Calculated properties

Task: estimate the r2SCAN+rVV10 result for monoclinic C10H8N4O6V in No. 4.
Answer: volume per atom 10.3 Å3/atom

Q: What does r2SCAN+rVV10 give for triclinic Ag5PtCl12 in No. 2?
A: The volume per atom is 22.8 Å3/atom.